First-principles data

We ran r2SCAN meta-GGA on a Si dangling bond (three O back bonds) near the SiO2/Si(001) interface (model 3) (3.6 Å into the amorphous SiO2 from interface 2, Fermi level at the VBM of Si, against H2 molecules) (remark: one site in one model; not checked against measurements) and found that its ΔE_f (q = +1) from the H-terminated site is 2.15 eV and its ΔE_f (q = 0) from the H-terminated site is 1.88 eV.

When a threefold-coordinated As with a dangling bond, bonded to one As, one Ga and one In, near the interface of Al2O3 on the As-terminated In0.5Ga0.5As(001) surface (0.9 Å into the In0.5Ga0.5As from interface 1, the upper As-terminated (001) face of In0.5Ga0.5As against Al2O3, Fermi level at the VBM of In0.5Ga0.5As, against H2 molecules) is calculated with HISS (remark: one site in one model; the carrier is trapped on other atoms nearby; not checked against measurements), the ΔE_f (q = 0) from the H-terminated site is 0.66 eV.

When an N dangling bond (backed by two Si and one Al) near the interface of Si3N4 on the polar faces of Al0.25Ga0.75N (1.1 Å into the amorphous Si3N4 from interface 1, the metal face, (0001), of Al0.25Ga0.75N against Si3N4, Fermi level at the VBM of Al0.25Ga0.75N, against H2 molecules) is calculated with HSE06 hybrid DFT (remark: one site in one model; not checked against measurements), the ΔE_f (q = -1) from the H-terminated site is 3.34 eV.

When a Si dangling bond (backed by three Si) near the interface of HfO2/nitrided SiO2 on Si(001) (0.5 Å into the Si from interface 4, the lower (001) face of Si against SiO2, Fermi level at the VBM of Si, against H2 molecules) is calculated with r2SCAN meta-GGA (remark: one site in one model; not checked against measurements), the ΔE_f (q = 0) from the H-terminated site is 0.98 eV and the ΔE_f (q = -1) from the H-terminated site is 1.66 eV.

We ran HSE06 hybrid DFT on an N DB with two Si back bonds near the Si3N4/GaN interfaces on the polar faces (3.4 Å into the amorphous Si3N4 from interface 2, the N face, (000-1), of GaN against Si3N4, Fermi level at the VBM of GaN, against H2 molecules) (remark: one site in one model; not checked against measurements) and found that its ΔE_f (q = 0) from the H-terminated site is 2.15 eV and its ΔE_f (q = -1) from the H-terminated site is 3.86 eV.

We ran HISS on an O dangling bond (backed by one Al) near the interface of amorphous Al2O3 on monolayer WSe2 (1.0 Å into the amorphous Al2O3 from interface 2, Fermi level at the VBM of monolayer WSe2, against H2 molecules) (remark: one site in one model; not checked against measurements) and found that its ΔE_f (q = 0) from the H-terminated site is 2.99 eV.

When a threefold-coordinated N with a dangling bond (bonded to three Ga) near SiO2/GaN interfaces on polar GaN faces (1.0 Å into the GaN from interface 2, the N face, (000-1), of GaN against SiO2, Fermi level at the VBM of GaN, against H2 molecules) is calculated with HSE06 hybrid DFT (remark: one site in one model; not checked against measurements), the ΔE_f (q = 0) from the H-terminated site is 2.65 eV and the ΔE_f (q = -1) from the H-terminated site is 4.33 eV.

We ran HSE06 hybrid DFT on a Si dangling bond (backed by three N) near the interface of SiO2 on Si3N4 (model 2) (2.3 Å into the amorphous Si3N4 from interface 1, Fermi level at the VBM of amorphous Si3N4, against H2 molecules) (remark: one site in one model; not checked against measurements) and found that its ΔE_f (q = +1) from the H-terminated site is 0.39 eV, its ΔE_f (q = 0) from the H-terminated site is 1.78 eV and its ΔE_f (q = -1) from the H-terminated site is 4.47 eV.